Crystal  Case  Theory  Remark  Result
cyclo[C(C(C)(CH))CCC(CH3)(O)CHCH]_ad → cyclo[C(C(C)2)CCC(CH3)(O)CHCH]_ad + H_ad on the (10-11) surface of Ru  -  r2SCAN+rVV10//rev-vdW-DF2  the same calculation in rev-vdW-DF2 missed its lab check  activation barrier from the adsorbed reactant 0.94 eV
surface reaction CCHCHCHCC(ads) + O(ads) → CCCHCHCC(ads) + OH(ads) on Mo(321)  -  harmonic transition-state theory on optB88-vdW//rev-vdW-DF2  the same calculation in rev-vdW-DF2 missed its lab check on barriers  log10 of the forward rate constant in s⁻¹ (200 °C, per site at unit coverages) -3.7; log10 of the forward rate constant in s⁻¹ (300 °C, per site at unit coverages) -0.8; log10 of the forward rate constant in s⁻¹ (400 °C, per site at unit coverages) 1.3; log10 of the backward rate constant in s⁻¹ (300 °C, per site at unit coverages) 3.7
In-Ga-Zn oxide (amorphous, 1:3:2 metal atomic ratio)  O atom (bonded to 2 In and 2 Zn at 1.95 to 2.19 Å), quenched sample no. 3, free of defects  DFT-r2SCAN  such values missed their lab check; a learned potential made the glass; the sign means little, as η is near 1  quadrupole coupling C_Q of ¹⁷O 1.76 MHz; field-gradient asymmetry η 0.96
a-Si2N2O with mixed termination (1.7 NH2 + 3.4 OH + 3.4 NH per nm²)  full inhibitor layer of butanethiol (bound by BuSH + NH2* → C4H9S* + NH3), inhibitor coverage 1.7 nm⁻² (molecules), 1.18 nm² cell  optB88-vdW//r2SCAN+rVV10  r2SCAN+rVV10 missed its lab check on layers' densities and losses; another form might fill its gaps; one patch of a glass that a learned potential made; the slab has a lower form; this layer may not form  mean reaction energy per molecule -0.38 eV; reaction energy of putting back the most weakly held molecule -0.35 eV
Si0.5Ge0.5(100)-(2×1):H (1 H per dimer atom)  reaction Ge-H* + BCl3 → Ge-Cl* + BHCl2, supercell area 1.22 nm², p_gas = 10 Pa  transition-state theory on r2SCAN+rVV10  this method missed its lab check on sticking probabilities; one random arrangement of the alloy  Arrhenius activation energy of the reaction from the adsorbed state (250 °C) 0.52 eV; log10 of the prefactor of the reaction from the adsorbed state in s⁻¹ (250 °C) 11.7; log10 of the rate constant of the reaction from the adsorbed state in s⁻¹ (250 °C) 6.7; log10 of the reverse rate constant in s⁻¹ (250 °C) 7.3; log10 of the reaction probability per collision (250 °C) -6.9
isolated slab with 2 metal-atom layers built from bulk P21/c HfO2 in the (111) orientation  surface oxygen replaced by fluorine (2 F per O), 4 O exchanged per side per 49 Å²  r2SCAN+rVV10  the same calculation in HSE06 missed its lab check; it may have no barrier to the lower form; only metastable; the k-mesh can miss a band edge  ionisation energy (from the bulk band edge, mean of both faces) 10.15 eV
Si(111), with one F on each top Si atom  etch step (*Si)3Si• + CCl4(g) → (*Si)3SiCl + CCl3(g) (the dangling bond taking Cl from CCl4), 1.15 nm² cell  r2SCAN+rVV10  not checked against measurements  adsorption energy before reaction (negative if bound) -0.47 eV; reaction energy (from the separated reactants to the separated products) -1.39 eV; reaction energy (from the separated reactants to the adsorbed products, before desorption) -1.65 eV; desorption energy of the gaseous product 0.27 eV
an O vacancy near the interface of Al2O3 on Ge(001)  3.5 Å into the amorphous Al2O3 from interface 1, the upper (001) face of Ge against Al2O3, at a site bonded to 3 Al  DFT-r2SCAN  one site in one model; one charge is only metastable; the same calculation in HSE06 missed its lab check  transition level above valence band of Ge (+1/0) 0.47 eV
hydroxylated (101) surface of α-cristobalite SiO2, 4.9 OH nm⁻², all single silanols  reaction O-AlMe2* + O → O-AlMe(CH2)* + OH (hydrogen abstraction by a radical; following O-H* + AlMe3 → O-AlMe2* + CH4; the grafted Al is bonded to one O and one OH of the surface), surface supercell of 1.63 nm²  HSE06-D3(BJ)//r2SCAN+rVV10  not checked against measurements  adsorption energy before reaction (negative if bound) -0.28 eV; reaction energy (from the separated reactants to the separated products) -0.14 eV; reaction energy (from the separated reactants to the adsorbed products, before desorption) -0.48 eV; desorption energy of the gaseous product 0.33 eV
H-terminated Si(001)-(2×1) except at the reaction site  reaction SiH2Cl2(g) → SiH2Cl* + Cl* (dissociative adsorption; SiH2Cl goes to the C atom and Cl to the Si atom) at the two atoms of one dimer (bare Si and bare C), surface supercell of 2.36 nm²  r2SCAN+rVV10  this method missed its lab check on barriers  activation barrier (from the adsorbed state) 0.08 eV; transition-state energy (relative to the separated reactants) -0.32 eV; reverse barrier 1.97 eV; overall barrier (largest rise from any state to a later one) 0.08 eV
wurtzite AlN doped with 8.33% Sc on the cation sites  (0001) thin film under -3% biaxial strain, one quasirandom Al44Sc4N48 supercell  DFT (LDA)  the same calculation in r2SCAN+rVV10 missed its lab check  optical permittivity perpendicular to c 4.65; optical permittivity along c 4.91
InGaZnO4 in a low-density amorphous state at 5.53 g/cm³  O atom (bonded to 1 In, 1 Ga and 2 Zn at 1.88 to 2.37 Å), quenched sample no. 3, free of defects  LAK on r2SCAN geometries  such values missed their lab check; a learned potential made the glass; the sign means little, as η is near 1  quadrupole coupling C_Q of ¹⁷O -3.68 MHz
oxygen vacancy in amorphous indium–zinc oxide (In:Zn atomic ratio 1:3)  averaged over sites  DFT-r2SCAN  a learned potential made the glass; not checked against measurements; the RPA puts such levels lower in energy; leaves out sites that trap nothing, so probably too deep for the whole film; some of its traps are shallow in r2SCAN, and may ionise in a larger cell  transition level below conduction band (+2/0) -0.49 eV; transition level below conduction band (+2/0, after any downhill hop at each charge) -0.60 eV; transition level below conduction band (+2/0, with both charges kept at one site) -0.35 eV
isolated neutral Br–Rh atom pair  lowest state identified, spin-unrestricted SCF  scalar-relativistic r2SCAN  the basis may hold a barely bound electron too tightly  expectation value of S² (0.35 Å apart) 1.00; expectation value of S² (0.4 Å apart) 2.00
Lu-doped monoclinic Hf0.5Zr0.5O2 (P21/c) with Lu on 12.5% of cation sites and charge-compensating vacancies on 3.12% of O sites  stress-free, Hf14Zr14Lu4O62 SQS supercell, one configuration  DFT-PBEsol  not checked against measurements  energy relative to the polar Pca21 phase -37.9 meV per formula unit
interstitial O at the asymmetric 52.2° grain boundary (3 -4 0)/(2 -11 10) (Σ75) in fcc Cu  site ranked 50 of 96 from the most stable by a learned potential, 1.04 solute atoms per nm²  RPBE  not checked against measurements  segregation energy from its most stable site in bulk Cu (negative if bound) -0.70 eV